Simulation summary

Crystal & Case & Theory & Remark & Ionization potential [eV] \\
\hline
HfS$_{2}$ (hafnium disulfide) & 2D sheet, uniaxial ε = -1% along the shortest lattice translation & DFT (PBEsol) & - & 6.36 \\
Hf1 Se6 Sn2 & 2D sheet & hybrid DFT (HSE06) & - & 6.63 \\
Ga1 S1 Se1 Tl1 & 2D sheet & PBE+D4 & doubtful & 5.01 \\
InSbSeTe2 & sheet & DFT-LDA & doubtful & 5.61 \\
ordered AlSe$_{0.5}$S$_{0.5}$ & 2D sheet & DFT (r2SCAN) & - & 6.18 \\
Ga1 In5 S6 & 2D sheet & r2SCAN+rVV10 & doubtful & 6.52 \\
Sb4SeTe5 & sheet, +0.5% biaxial strain in its plane & RPBE & - & 4.72 \\
SnGeSeTe & sheet, -1.6% uniaxial strain along a shortest lattice vector & DFT-LDA & doubtful & 4.17 \\
ordered Sn$_{0.5}$Ge$_{0.5}$S$_{2}$ & 2D sheet, in the SnGeSe$_{4}$ lattice & hybrid DFT (HSE06) & - & 7.49 \\
S3 Se1 Sn1 Ti1 & 2D sheet, biaxial strain ε$_{∥}$ = +3% & DFT (PBE) & doubtful & 6.28 \\
ordered W$_{0.5}$Mo$_{0.5}$Se$_{2}$ & 2D sheet, biaxial strain ε$_{∥}$ = -1% & DFT (PBE) & - & 5.17 \\
WSe2 & sheet & DFT (PBE) & - & 5.09 \\
Sb$_{2}$S$_{3}$ (antimony trisulfide) & 2D sheet & DFT-LDA & - & 5.79 \\
ordered Hf$_{0.5}$Zr$_{0.5}$NCl & 2D sheet & DFT (PBE) & doubtful & 6.66 \\
ordered Sb$_{2}$S$_{1.5}$Se$_{0.5}$Te & 2D sheet, uniaxial Δa/a$_{0}$ = +4% at fixed transverse dimensions, with a the shortest lattice vector & PW91 & doubtful & 5.38 \\
PTeAsSe2 & sheet, +6% uniaxial strain in its plane, at right angles to a shortest lattice vector, other dimensions held & LAK & doubtful: the k-points may have missed a band edge, or a crossing of bands & 4.67 \\
ordered In$_{0.5}$Ga$_{0.5}$S$_{0.25}$Se$_{0.75}$ & 2D sheet & DFT (PBE) & doubtful & 5.96 \\
ordered In$_{0.5}$Ga$_{0.5}$Se & 2D sheet & rev-vdW-DF2 & doubtful & 6.03 \\
Pt2 S2 Se3 Sn1 Te1 & 2D sheet & hybrid DFT (HSE06) & doubtful & 6.30 \\
Bi3SbTe6 & sheet & hybrid DFT (HSE06) & - & 5.52 \\
Cu2 S2 Se2 W1 & 2D sheet, biaxial strain ε$_{∥}$ = +0.8% & DFT (PBE) & doubtful & 5.56 \\
ordered SbBrCl$_{0.5}$I$_{1.5}$ & 2D sheet & DFT (PBE) & doubtful & 6.44 \\
GaTe (gallium telluride) & 2D sheet & r2SCAN+D3(BJ) & - & 5.53 \\
V2MoReSeS7 & sheet & DFT (PBE) & doubtful & 5.48 \\